According to GGA-PBE, the (001) surface of Mo2Fe in Fmmm (19.3 Å film) (remark: doubtful) has a net magnetization of 0.7 μ_B/atom.
At the GGA-PBE level, AlGa3As3Sb in P3m1 shows a cell volume per atom of 25 Å3/atom.